Compound	Symmetry	Method	Mean distance from the Mg site to its 2 nearest neighbours [Å]
C2H6Mg	P21/c	HSE06+D3	2.189